{"formula": "CaF4Hf2O4Zn", "sg": "#8", "xc": "SevenNet-0 (machine-learned potential)", "remark": "doubtful: the cell and its end members may not have kept one structure", "mixing energy relative to CaHfO2F2 and ZnHfO2F2 in the R3m structure [meV per atom]": -16.63}